Computed values

the reaction Si2H6* → 2 SiH3* on Co/Si-terminated CoSi(100) precovered with 3.2 Me-amd per nm², 1.56 nm² cell, Me-amd: N,N'-dimethylacetamidinate by optB88-vdW//rev-vdW-DF2 (remark: the same calculation in rev-vdW-DF2 missed its lab check on clean surfaces' barriers; it may split as it lands; the layer has a lower arrangement that the search missed; the saddle has no imaginary mode on a rigid slab) => intrinsic activation energy of the surface step, from the adsorbed reactant 0.30 eV
α-cristobalite SiO2(101) with a single-silanol density of 4.9 nm⁻², band of the torsion of OH bonded to Si (one mode per cell) at the reacting site before the step O-MoCl4* + N2H4 → O-MoCl3(NHNH2)* + HCl (earlier: MoCl5 binds at O-H and loses Cl as HCl), A_cell = 1.6 nm² by DFT-PBEsol (remark: not checked against measurements) => IR intensity per cell with the field normal to the surface 7.2 km/mol
reaction Ir(EtCp)(chd)* + O* → Ir(cyclo[C(CHCH3)CHCHCHCH])(chd)* + OH* on Ir(111) precovered with 5.0 O per nm², 1.61 nm² cell, chd: 1,3-cyclohexadiene by optB88-vdW//rev-vdW-DF2 (remark: the same calculation in rev-vdW-DF2 missed its lab check on clean surfaces' barriers; the clean surface's cell may differ in width) => ΔΔE_TS (covered − clean, each vs. gas phase) 0.12 eV
a single Na adatom on bare Si(100), with buckled dimers (p(2×2)) by r2SCAN+rVV10 (remark: probably depends on the cell's size) => minimum adatom–Si distance in the ground-state adsorption geometry 3.14 angstrom, zad − z_top(clean) at the lowest-energy site 0.99 angstrom, atoms-in-molecules (AIM) charge at the lowest-energy site 0.87 e, adatom spin moment magnitude (Hirshfeld) at the preferred adsorption site 0.00 μB
4H-CSi, Si_C-F_C pair, polytype 4H, defect charge -1, local symmetry C1 by DFT-r2SCAN (remark: the structure may be metastable in r2SCAN) => fluorine–silicon bond distance in the defect center 1.596 angstrom, total magnetic moment (spin contribution) 0 μB
hydroxylated α-Al2O3 substrate, (0001) face, bridging OH site density 15.3 nm⁻², reaction O-WCl4* + H2O → O-WCl3(OH)* + HCl (co-reactant's ligand exchange; following O-H* + WCl5 → O-WCl4* + HCl; the grafted W is bonded to one O of the surface), lateral cell area of 1.37 nm² by transition-state theory on rev-vdW-DF2//r2SCAN+rVV10 (remark: r2SCAN+rVV10 missed its lab check on barriers) => log10 k (s⁻¹) for barrier crossing from the adsorbed state, 300 °C 5.8, log10 k (s⁻¹) for barrier crossing from the adsorbed state, 400 °C 6.8
SiGe (F-43m) with Cd on 3.12% of the Ge sites (7.3×10²⁰ cm⁻³), ordered alloy, periodic array of neutral dopants, at the undoped r2SCAN lattice, no spin-orbit coupling by DFT-r2SCAN (remark: the same calculation in HSE06 missed its lab check) => theoretical energy gap change of the dopant-free host with an equal number of holes in a homogeneous neutralizing background 0.032 eV, hole effective mass from the plasma frequency (undoped host in jellium, same p) 0.349 mₑ, unscreened free-carrier plasma energy of the dopant-free host under p-type jellium doping to the same carrier concentration 2.41 eV
oxygen-vacancy–nitrogen complex near the interface of o-Hf0.5Zr0.5O2(100) grown on a-Al2O3, at a depth of 0.7 Å in amorphous Al2O3 from interface 1 by DFT-r2SCAN (remark: one site in one model; the defect moves or rebonds away from this site; includes a wider rearrangement of the stack; the same calculation in HSE06 missed its lab check) => (+2/+1) charge transition level above the VBM of orthorhombic Hf0.5Zr0.5O2 1.08 eV, (+1/-1) charge transition level above the VBM of orthorhombic Hf0.5Zr0.5O2 1.87 eV
aqueous conversion of [TiF2(OH)3(H2O)]²⁻ (octahedral, doublet) to [TiF2(OH)3]²⁻ (trigonal bipyramidal, doublet), equation balanced using liquid H2O by PBE0-D3(BJ)/SMD//B3LYP-D4 with no outer waters (remark: not checked against measurements) => ΔG⦵ at 25 °C -22.9 kJ mol⁻¹
O-site F dopant in amorphous InGaZnO (In/Ga/Zn = 3/2/1), site-averaged by HISS + transition-state theory with r2SCAN prefactors (remark: a learned potential made the glass; not checked against measurements; a lower hop is often missed; one hop doesn't show how mobile it is) => log₁₀ of the minimum-barrier F site-to-site hop rate (per s), charge +1, at 100 °C -8.1, log₁₀ of the minimum-barrier F site-to-site hop rate (per s), charge +1, at 250 °C -2.0, log₁₀ of the minimum-barrier F site-to-site hop rate (per s), charge +1, at 400 °C 1.3
C on O's site with added F near the interface of amorphous HfO2 on amorphous InGaZnO4, 0.9 Å into the amorphous InGaZnO4 from interface 1 by DFT-HSE06 (remark: one site in one model; one charge is only metastable; includes a wider rearrangement of the stack; this method missed its lab check) => +1/0 CTL referenced to the VBM of amorphous InGaZnO4 4.81 eV, +1/-1 CTL referenced to the VBM of amorphous InGaZnO4 4.09 eV
pre-reaction complex of the gas-phase ligand exchange TiHCl3 + BH3 → TiH2Cl2 + BH2Cl, 2S+1 = 1 by ωB97X-D3(BJ) => entropy minus the summed entropies of the isolated reactants, all at 1 bar and 298 K -159.8 J/(mol K), length of the additional Ti-B bond between the two reactants 2.11 angstrom, Ti-B Mayer bond order (extra bond between the reactants) 0.70, length of the additional Ti-H bond between the two reactants 1.94 angstrom, Ti-H Mayer bond order (extra bond between the reactants) 0.28, length of the additional H-B bond between the two reactants 1.25 angstrom